First-principles data

According to r²SCAN+rVV10, the reaction EtI → I* + C2H5* (EtI = iodoethane) on clean copper (111) surface (supercell area of 0.88 nm²) has a C–I separation at the saddle point for the bond that breaks of 2.71 Å, a lower limit of the transition-state imaginary frequency of 169 1/cm and a zero-point energy difference between the transition state and the separated reactants of -0.10 eV.

At the r2SCAN level, the H_i–v_Mg complex in magnesia (minimum-energy configuration at every charge state) (remark: not checked against measurements) shows an Ω_rel for q = -1 with E_F at the valence-band maximum of 2.3 Å^3, a trace of the relaxation volume tensor for q = -1, E_F at the CBM of -7.5 Å^3, a minimum dE_f/dε over defect orientations for biaxial tensile strain in the (001) plane, q = -1, E_F at the VBM of -72 meV/%, a largest (most positive) strain derivative of the formation energy among defect orientations, (001) biaxial tension, charge state -1, Fermi level at the valence band maximum of -14 meV/%, a lowest slope of formation energy vs. tensile strain among defect orientations, uniaxial stress along [110], charge -1, Fermi level at the valence band maximum of -34 meV/% and an upper limit over orientations of the formation energy vs. tensile strain slope, uniaxial stress along [110], charge -1, Fermi energy at the valence band edge of -6 meV/%.

At the RPBE level, a Cl_i center in trinickel silicide (space group No. 221) (remark: not checked against measurements; a host atom left its site as it relaxed) shows an E_f − E_f,min for Cl sites, Ni-rich limit bounded by zero native defect formation energy of 3.93 eV, an E_f − E_f,min for Cl sites, Si-rich limit bounded by zero native defect formation energy of 2.77 eV and a formation energy relative to the most stable Cl site, at the midpoint of the chemical potential range of 3.12 eV.

According to ωB97M-V//ωB97X-D3(BJ), gaseous InH3(NCMe) (name: (acetonitrile)trihydridoindium) has an E⁺(R_cation) − E⁺(R_neutral) for a cation made of weakly interacting fragments of -0.96 eV.

At the CCSD(T)//ωB97X-D3(BJ) level, dissociative electron attachment to gas-phase RhI yielding I⁻ and Rh (remark: not checked against measurements; a ground state's spin is unsure; an atom's spin-orbit lowering may be too small) shows a thermodynamic threshold energy at 0 K of -0.36 eV.

At the DD-PBE0 on HSE06 geometries level, the v_N–Fe_Ga complex in gallium(III) nitride (charge +2, spin 2, about Cs symmetry, nucleus: Ga with 4 N at 1.93 to 1.96 Å, 3.21 Å from the atom with the most spin, mean of 2 alike) (remark: the isotropic part lacks core polarization) shows an A_iso(⁶⁹Ga) of 15.1 MHz and an anisotropic part (A∥ − a_iso)/2 of the ⁶⁹Ga hyperfine interaction of 1.38 MHz.

At the r2SCAN level, migration of the Pd interstitial in diamond (carbon) (path: the lowest for long-range travel, charge 0) (remark: a rival form or path lies close; it may have changed its form; this method missed its lab check) shows a lowest migration barrier over all orientations under -2% biaxial strain in the (001) plane of 4.499 eV and a lowest migration barrier over all orientations under +2% biaxial strain in the (001) plane of 4.737 eV.

According to r²SCAN+rVV10, acetic acid adsorbed on bare rutile SnO2(110) (0.78 intact molecules per nm²) (remark: at best metastable, as a reacted form is lower in r2SCAN+rVV10) has an E_def,surf of 0.32 eV, a deformation energy of the adsorbate of 0.26 eV, an interaction energy between the distorted adsorbate and distorted surface of -2.16 eV and a dispersion component of the adsorption energy from the nonlocal correlation functional of -0.30 eV.

According to DD-PBE0 + transition-state theory with r²SCAN prefactors, H interstitial in 4:2:3 (In:Ga:Zn) amorphous In-Ga-Zn oxide (remark: a learned potential made the glass; the activation energy is too high, to judge by measurements) has a std. dev. over samples of the defect's diffusion activation energy, q = +1, 100–400 °C of 0.18 eV.

According to optB86b-vdW, the ZrS2/Ga2Se3 heterobilayer with polar α-In2Se3-type Ga2Se3 (1×1-on-1×1 interface, polar layer strained to the common lattice, its dipole oriented away from the ZrS2 adjoining its hexacoordinate side) (remark: not checked against measurements) has a calculated E_gap of 0.4 eV.

At the r²SCAN+rVV10 level, a free-standing (011) film of 8 cation layers cut from polar orthorhombic (Pca21) HfO2 (polar axis c, 1×2 cell, with 1 × (O²⁻ added on the positive face and O²⁻ taken off on the negative face) per 74 Å² cell) (remark: not checked against measurements; the k-mesh can miss a band edge) shows an electron affinity from the bulk CBM at the positive polar surface of 1.42 eV and an electron affinity χ of the negatively poled surface, referenced to the bulk conduction band minimum of 1.64 eV.

According to PBEsol, wz-ZnO with a cation-site Mg concentration of 50% (film orientation (0001), +3% biaxial strain, single quasi-random Zn24Mg24O48 supercell, lowest unconstrained path located for switching 48 formula units) (remark: not checked against measurements; its saddle is one of uniform reversal) has an energy barrier to polarisation reversal, ΔE_b of 33.3 meV per formula unit.